Calculated properties

LAK on r2SCAN geometries run on InGaZnO4 in a low-density amorphous state at 5.24 g/cm³, O atom (bonded to 2 Ga and 1 Zn at 1.83 to 2.08 Å), melt-quench model no. 7, without defects (remark: such values missed their lab check; a learned potential made the glass) finished: ¹⁷O QCC (C_Q) = 4.29 MHz